formula & method & remark & result & measured \\
\hline
In₀.₃₁₂₅Ga₀.₆₈₇₅As₀.₇₅Sb₀.₂₅/Al₀.₆₈₇₅Ga₀.₃₁₂₅As₀.₄₃₇₅Sb₀.₅₆₂₅ interface, pseudomorphic on InP(001) & HSE06 + SOC & - & conduction band lineup (Al₀.₆₈₇₅Ga₀.₃₁₂₅As₀.₄₃₇₅Sb₀.₅₆₂₅ measured from In₀.₃₁₂₅Ga₀.₆₈₇₅As₀.₇₅Sb₀.₂₅) 0.879 eV; valence band lineup (In₀.₃₁₂₅Ga₀.₆₈₇₅As₀.₇₅Sb₀.₂₅ measured from Al₀.₆₈₇₅Ga₀.₃₁₂₅As₀.₄₃₇₅Sb₀.₅₆₂₅) 0.109 eV; calculated band gap E_g of In₀.₃₁₂₅Ga₀.₆₈₇₅As₀.₇₅Sb₀.₂₅ 0.495 eV; calculated band gap E_g of Al₀.₆₈₇₅Ga₀.₃₁₂₅As₀.₄₃₇₅Sb₀.₅₆₂₅ 1.48 eV & - \\
Si₀.₁₈₇₅Ge₀.₇₅Sn₀.₀₆₂₅/Si interface, pseudomorphic on Si(110) & HSE06 + SOC & - & conduction band lineup (Si measured from Si₀.₁₈₇₅Ge₀.₇₅Sn₀.₀₆₂₅) 0.0618 eV; calculated band gap E_g of Si 1.12 eV & - \\
In₀.₆₂₅Ga₀.₃₇₅As₀.₈₁₂₅P₀.₁₈₇₅/In₀.₄₃₇₅Al₀.₅₆₂₅As interface, pseudomorphic on InP(001) & HSE06 + SOC & - & conduction band lineup (In₀.₄₃₇₅Al₀.₅₆₂₅As measured from In₀.₆₂₅Ga₀.₃₇₅As₀.₈₁₂₅P₀.₁₈₇₅) 0.580 eV; valence band lineup (In₀.₆₂₅Ga₀.₃₇₅As₀.₈₁₂₅P₀.₁₈₇₅ measured from In₀.₄₃₇₅Al₀.₅₆₂₅As) 0.222 eV; calculated band gap E_g of In₀.₆₂₅Ga₀.₃₇₅As₀.₈₁₂₅P₀.₁₈₇₅ 0.725 eV; calculated band gap E_g of In₀.₄₃₇₅Al₀.₅₆₂₅As 1.53 eV & - \\
LaGaO3/NaSbO3 on Ba0.5Sr0.5TiO3(001) & a dielectric-dependent hybrid + SOC & this method failed a lab check: barrier for electrons & conduction band lineup (NaSbO₃ measured from LaGaO₃) -3.23 eV & - \\
GaAs₀.₆₈₇₅Sb₀.₃₁₂₅/Al₀.₁₈₇₅Ga₀.₈₁₂₅As₀.₆₂₅Sb₀.₃₇₅ interface, pseudomorphic on AlAs₀.₈₇₅Sb₀.₁₂₅(001) & HSE06 + SOC & - & conduction band lineup (Al₀.₁₈₇₅Ga₀.₈₁₂₅As₀.₆₂₅Sb₀.₃₇₅ measured from GaAs₀.₆₈₇₅Sb₀.₃₁₂₅) 0.186 eV; valence band lineup (GaAs₀.₆₈₇₅Sb₀.₃₁₂₅ measured from Al₀.₁₈₇₅Ga₀.₈₁₂₅As₀.₆₂₅Sb₀.₃₇₅) 0.00967 eV; calculated band gap E_g of GaAs₀.₆₈₇₅Sb₀.₃₁₂₅ 0.862 eV; calculated band gap E_g of Al₀.₁₈₇₅Ga₀.₈₁₂₅As₀.₆₂₅Sb₀.₃₇₅ 1.06 eV & - \\
GaAs₀.₄₃₇₅Sb₀.₅₆₂₅/In₀.₇₅Al₀.₂₅As interface, pseudomorphic on InP(001) & HSE06 + SOC & - & conduction band lineup (In₀.₇₅Al₀.₂₅As measured from GaAs₀.₄₃₇₅Sb₀.₅₆₂₅) -0.323 eV; valence band lineup (GaAs₀.₄₃₇₅Sb₀.₅₆₂₅ measured from In₀.₇₅Al₀.₂₅As) 0.509 eV; calculated band gap E_g of GaAs₀.₄₃₇₅Sb₀.₅₆₂₅ 0.693 eV; calculated band gap E_g of In₀.₇₅Al₀.₂₅As 0.878 eV & - \\
In₀.₁₂₅Ga₀.₈₇₅As/In₀.₅₆₂₅Al₀.₄₃₇₅P interface, pseudomorphic on In₀.₁₂₅Ga₀.₈₇₅As(001) & HSE06 + SOC & - & conduction band lineup (In₀.₅₆₂₅Al₀.₄₃₇₅P measured from In₀.₁₂₅Ga₀.₈₇₅As) 0.408 eV; valence band lineup (In₀.₁₂₅Ga₀.₈₇₅As measured from In₀.₅₆₂₅Al₀.₄₃₇₅P) 0.719 eV; calculated band gap E_g of In₀.₁₂₅Ga₀.₈₇₅As 1.05 eV; calculated band gap E_g of In₀.₅₆₂₅Al₀.₄₃₇₅P 2.18 eV & - \\
In₀.₁₈₇₅Al₀.₀₆₂₅Ga₀.₇₅N/AlN interface, pseudomorphic on Al₀.₃₁₂₅Ga₀.₆₈₇₅N(0001) & HSE06 + SOC & - & conduction band lineup (AlN measured from In₀.₁₈₇₅Al₀.₀₆₂₅Ga₀.₇₅N) 1.83 eV; calculated band gap E_g of In₀.₁₈₇₅Al₀.₀₆₂₅Ga₀.₇₅N 2.65 eV; calculated band gap E_g of AlN 5.25 eV & - \\
GaSb/In0.875Al0.125As on In0.875Al0.125As(001) & HSE06 + SOC & - & conduction band lineup (In₀.₈₇₅Al₀.₁₂₅As measured from GaSb) -0.806 eV; valence band lineup (GaSb measured from In₀.₈₇₅Al₀.₁₂₅As) 0.718 eV; calculated band gap E_g of GaSb 0.655 eV; calculated band gap E_g of In₀.₈₇₅Al₀.₁₂₅As 0.567 eV & - \\
Si₀.₀₉₃₇₅Ge₀.₉₀₆₂₅/Ge interface, pseudomorphic on Ge(001) & HSE06 + SOC & - & conduction band lineup (Ge measured from Si₀.₀₉₃₇₅Ge₀.₉₀₆₂₅) -0.000428 eV; valence band lineup (Si₀.₀₉₃₇₅Ge₀.₉₀₆₂₅ measured from Ge) -0.0603 eV; calculated band gap E_g of Si₀.₀₉₃₇₅Ge₀.₉₀₆₂₅ 0.776 eV; calculated band gap E_g of Ge 0.716 eV & - \\
GaN/AlN interface, pseudomorphic on Al₀.₁₂₅Ga₀.₈₇₅N(0001) & HSE06 + SOC & - & conduction band lineup (AlN measured from GaN) 1.37 eV; calculated band gap E_g of GaN 3.24 eV; calculated band gap E_g of AlN 5.15 eV & the interface of AlN with GaN: conduction band offset 2 eV (AlN's edge is the higher) \\
InAs/In₀.₁₂₅Al₀.₇₅Ga₀.₁₂₅As₀.₃₇₅Sb₀.₆₂₅ interface, pseudomorphic on InP(001) & HSE06 + SOC & - & conduction band lineup (In₀.₁₂₅Al₀.₇₅Ga₀.₁₂₅As₀.₃₇₅Sb₀.₆₂₅ measured from InAs) 1.14 eV; valence band lineup (InAs measured from In₀.₁₂₅Al₀.₇₅Ga₀.₁₂₅As₀.₃₇₅Sb₀.₆₂₅) -0.126 eV; calculated band gap E_g of InAs 0.319 eV; calculated band gap E_g of In₀.₁₂₅Al₀.₇₅Ga₀.₁₂₅As₀.₃₇₅Sb₀.₆₂₅ 1.34 eV & - \\